DFT results

When W replacing Si (next to 6 Co and 3 Ti) in TiCoSi in P31m (substitution level 1/9) is calculated with LDA, the density of states N(E) averaged over approximately EF ± 0.4 eV is 0.852 states/eV per atom.
When the (100) surface of YAu2Ga2 in P4/nmm (4.3 Å film) is calculated with MS1 (remark: doubtful: it includes the strain energy of another functional's geometry), the surface energy γ is 1.10 J/m^2.
When Ga substituting for Ge (4-fold site) in La2AgCu4Ge3 in P-4m2 (1 in 12) is calculated with HSEsol, the density of states N(E) averaged over approximately EF ± 0.4 eV is 0.320 states/eV per atom.
When Ge replacing Al in CuAl₂O₄ (copper aluminate) in I4₁/amd (substitution level 1/8) is calculated with PBEsol, the a is 5.737 angstrom, the unit-cell parameter c is 8.110 angstrom, the mean dopant–neighbour distance over the 6 closest atoms is 1.913 angstrom and the ΔV_atom/V_atom is 1.241 %.
When the FeCo₂Pt₃Ni₂ (110) surface in P4mm (thickness t = 9.4 Å) is calculated with r²SCAN+rVV10, the E_vac − EF is 5.03 eV.
We ran rev-vdW-DF2 on Mg₂Cd₃S₄Se in Imm2 and found that its calculated largest gap near EF is 1.518 eV and its calculated energy gap between occupied and unoccupied states is 1.518 eV.
We ran r²SCAN on AlB2-type NbB2 in P6/mmm and found that its a is 3.101 angstrom, its unit-cell parameter c is 3.323 angstrom, its ρ is 6.871 g/cm³, its nearest-neighbor distance averaged over all atoms is 2.008 angstrom and its mean separation ⟨d⟩ between niobium and its 12 closest neighbors is 2.443 angstrom. Measurements on it find a = 3.089, c = 3.303 Å (ε, hexagonal) and a density of 6.97 g/cm³ (hexagonal).
We ran HSEsol on Y₂Pd₄GaSn₃ in C222 and found that its density of states N(E) averaged over approximately EF ± 0.4 eV is 0.399 states/eV per atom.